First-principles data

RbKLuTaO5 (No. 129) by r²SCAN => magnetization M 0.00 μ_B/atom
Na5Mg3Mn2Se10 (No. 12) by r²SCAN => formation energy -1.11 eV/atom
KCuMnF6 (No. 49) by a study of an altermagnet's splitting in HSE06 (with r²SCAN's k-mesh correction) => average altermagnetic spin splitting (HSE06) 0.099 eV
AgBiSn2Se4 (No. 12) by HSEsol => formation energy -0.35 eV/atom
Ta5Ge3 (No. 140) by r²SCAN => average volume per atom 16.5 Å³ per atom
Fe2VO4F2 (P42/mnm) by r²SCAN+U => maximum altermagnetic spin splitting 0.73 eV, mean altermagnetic spin-splitting energy ⟨ΔE⟩ 0.028 eV, stabilization energy of the best altermagnetic state over the best non-altermagnetic state 0.7 meV per magnetic atom
NaAlO2 (Pna21) by r²SCAN => incompressibility 88 GPa
Ba2Pd4GaSn (No. 25) by PBEsol => formation energy -0.69 eV/atom
Te2S7 (No. 5) by r²SCAN+rVV10 (remark: the crystal is unstable) => energy liberated on incorporation of O2 3.71 eV per molecule
TlAgS (No. 63) by HSE06 => calculated minimum direct band gap 1.57 eV
KLi2Sb (No. 59) by PBE => average volume per atom 28.0 Å³ per atom
TiBe2Ge (No. 139) by r²SCAN => formation energy -0.15 eV/atom
MnTiF8 (Imm2), element: Li by r²SCAN+U => average binding energy Eb of Li in the voids of the host lattice 5.30 eV/atom, mean lithium intercalation potential 5.30 V, volumetric swelling on lithium uptake 10.3 %, lithium uptake in atoms per formula unit 1, decomposition energy after filling with lithium (negative if stable) 41 meV atom⁻¹
Fe3CrO6 (No. 5) by r²SCAN+U => average volume per atom 11.0 Å³ per atom
NaMn2O4 (Pnma) by r²SCAN+U => formation energy -2.01 eV/atom
Lu3BO6 (No. 36) by PBE0 => magnetization M 0.00 μ_B/atom
Ba3Pd2Ag4Ge6 (No. 139) by r²SCAN => calculated band-gap energy 0.00 eV
VNBr2 (No. 36), non-spin-polarized by r²SCAN+rVV10 => calculated band-gap energy 1.55 eV
SrGaBO4 (Cc) by DD-r²SCANH with spin-orbit coupling => calculated band-gap energy 7.41 eV
CrReB (No. 46) by r²SCAN => average volume per atom 10.5 Å³ per atom
LaHfF7 (No. 11) by r²SCAN => magnetization M 0.00 μ_B/atom
TbAgS2 (No. 113) by HSE06 (remark: 4f levels left out) => calculated minimum direct band gap 2.19 eV
YbNiH5 (Immm) by r²SCAN (remark: the magnetic order is undecided) => maximum local magnetic moment 0.21 μB, magnetisation μ0M 0.03 T, Fermi-level spin polarization magnitude 82 %, energetic preference for ferromagnetism over the lowest-lying alternative ordering -0.2 meV per magnetic atom
KTcO2F (No. 123) by r²SCAN => maximum local magnetic moment 1.31 μB, magnetisation μ0M 0.00 T, Fermi-level spin polarization magnitude 0.0 %, energetic preference for ferromagnetism over the lowest-lying alternative ordering -232 meV per magnetic atom